DFT results

Cu15Ni (space group P-6m2, No. 187), neutral O_i, cell size N_atoms = 48 | DFT-r2SCAN | greatest distance moved by any host atom: 0.173 Å
NiCo2Hf3Si3 (space group P3m1, No. 156), neutral Si_i, cell size N_atoms = 36 | DFT-r2SCAN | greatest distance moved by any host atom: 3.199 Å
Pd8In2Bi (space group P4/mmm), neutral In interstitial, 33-atom cell | DFT-r2SCAN | greatest distance moved by any host atom: 0.278 Å
ZnPt2Sc (space group P6_3/mmc, No. 194), neutral Sc_i, cell size N_atoms = 32 | DFT-r2SCAN | greatest distance moved by any host atom: 2.309 Å
ordered Mg0.5Cd0.5S0.5Se0.5 (space group Cm, No. 8), neutral Cd_i, cell size N_atoms = 36 | DFT-HSE06 | greatest distance moved by any host atom: 0.500 Å
Ta5CrC6 (space group P-1), neutral C interstitial, 36-atom cell | DFT-r2SCAN | greatest distance moved by any host atom: 0.250 Å
Al2Ga3N2P3 (space group I-4m2, No. 119), neutral Ga_i, cell size N_atoms = 50 | DFT-r2SCAN | greatest distance moved by any host atom: 1.685 Å
Sc5Sb4Se (space group Immm, No. 71), neutral Sc_i, cell size N_atoms = 30 | DFT-r2SCAN | greatest distance moved by any host atom: 0.678 Å
CaCu6As2 (space group P4/mmm), neutral B interstitial, 36-atom cell | DFT-r2SCAN | greatest distance moved by any host atom: 0.444 Å
Zn4Cd3Se7 (space group R3, No. 146), neutral O_i, cell size N_atoms = 28 | DFT-HSE06 | greatest distance moved by any host atom: 0.502 Å
ZnNiYSi2 (space group I-4m2, No. 119), neutral Zn_i, cell size N_atoms = 25 | DFT-r2SCAN | greatest distance moved by any host atom: 2.126 Å
AlCoTi (space group I4mm, No. 107), neutral V_Ti, cell size N_atoms = 27 | DFT-r2SCAN | greatest distance moved by any host atom: 0.100 Å